Simulation summary

crystal; symmetry; system; functional; density of states within about 0.2 eV of the Fermi energy [states/eV per atom]
CaY3; P-6m2; (11-20) surface, 7.2 Å film; HISS; 1.253